formula; space group; theory; mean Sb–neighbor distance (12 nearest neighbors) [Å]; mean Bi–neighbor distance (12 nearest neighbors) [Å]
Pt₁₆BiSb; C2/m; GGA-PBEsol; 2.812; 2.852